{"formula": "orthorhombic KLaTi2O6", "sg": "Amm2", "xc": "LDA", "remark": "doubtful", "enthalpy of formation [eV per atom]": -3.4}
{"formula": "orthorhombic SnHfSi2O8", "sg": "Pmmm", "xc": "MACE-MPA-0 (machine-learned potential)", "enthalpy of formation [eV per atom]": -2.6}
{"formula": "monoclinic Ga2B4N3P3", "sg": "Cm", "xc": "PBE+D3(BJ)", "remark": "doubtful: it includes the strain energy of another functional's geometry", "enthalpy of formation [eV per atom]": -0.3}
{"formula": "orthorhombic Pb2HfTiO6", "sg": "Imm2", "xc": "MACE-MPA-0 (machine-learned potential)", "enthalpy of formation [eV per atom]": -2.6}
{"formula": "rocksalt beryllium telluride", "xc": "GGA-PBE", "enthalpy of formation [eV per atom]": 0.2}
{"formula": "monoclinic TiSnS2Se2", "sg": "Pm", "xc": "rev-vdW-DF2", "enthalpy of formation [eV per atom]": -0.8}
{"formula": "hexagonal Cr3Mn3Ir2", "sg": "P-6m2", "xc": "r²SCAN+rVV10", "enthalpy of formation [eV per atom]": 0.2}
{"formula": "rhombohedral BaHfO2", "sg": "R3m", "xc": "r²SCAN", "remark": "doubtful: it includes the strain energy of another functional's geometry", "enthalpy of formation [eV per atom]": -2.5}
{"formula": "rhombohedral TiMoN2", "sg": "R-3m", "xc": "GGA-PBE", "enthalpy of formation [eV per atom]": -1.0}
{"formula": "CsRbGa2BrCl5", "sg": "Imm2", "xc": "PET-OMat-S+D3(BJ) (machine-learned potential)", "enthalpy of formation [eV per atom]": -1.6}
{"formula": "cubic RuCu2", "sg": "Fm-3m", "xc": "GGA-PBEsol", "enthalpy of formation [eV per atom]": 1.0}
{"formula": "orthorhombic GeV3C3Sn", "sg": "Pmm2", "xc": "GGA-PBEsol", "enthalpy of formation [eV per atom]": 0.5}